First-principles data

Ag2GeS3 (Cmc21, No. 36)
functional: an optimally tuned hybrid (PBE-based, with a spin-orbit correction)
computed lowest direct band gap minus fundamental band gap from the optimally tuned hybrid: 0.16 eV

ZrOSe (P213, No. 198)
functional: an optimally tuned hybrid (PBE-based, with a spin-orbit correction)
computed lowest direct band gap minus fundamental band gap from the optimally tuned hybrid: 0.70 eV